Within r2SCAN+rVV10//rev-vdW-DF2, atomic Cl adsorbed on Al-terminated D023-ZrAl3(110) (remark: the same calculation in rev-vdW-DF2 missed its lab check) is found to have an adsorption energy (negative if bound) of -4.18 eV and a formation energy (against HCl(g) and H2(g)) of -1.91 eV. XeF2 adsorbed on bare bixbyite Y2O3(111) (coverage 0.52 per nm², intact) was studied in r2SCAN+rVV10 (remark: not checked against measurements; at best metastable, as a reacted form is lower in r2SCAN+rVV10), where its adsorption energy (negative if bound) equals -0.52 eV. CH3CH2CH3(ads) on NiAl(100) with Al termination was studied in RPBE//rev-vdW-DF2 (remark: the same calculation in rev-vdW-DF2 missed its lab check), where its adsorption energy (negative if bound) equals 0.14 eV and its formation energy (against CH4(g) and H2(g)) equals 1.74 eV. the Mo(N(CH3)2)4 surface species on the Si-terminated (110) face of Mo5Si3 was studied in rev-vdW-DF2 (remark: this method missed its lab check; some starts fell apart, so it may be short-lived), where its adsorption energy (negative if bound) equals -2.48 eV and its formation energy (against Mo(s), CH4(g), NH3(g) and H2(g)) equals 6.72 eV.